Compound & Space group & System & Functional & Remark & Result \\
\hline
monoclinic Sr$_2$ScSbO$_6$ & C2/m & Sb-site Sn (SnSb), 1 out of 4 & optB88-vdW & doubtful: it includes the strain energy of another functional's geometry & ΔE$_{sub}$ 1.48 eV \\
TaW4Mo5 & P4/mmm & (101) surface, 12.4 Å film & hybrid DFT (HSE06) & doubtful: it includes the strain energy of another functional's geometry & surface formation energy 3.99 J/m^2 \\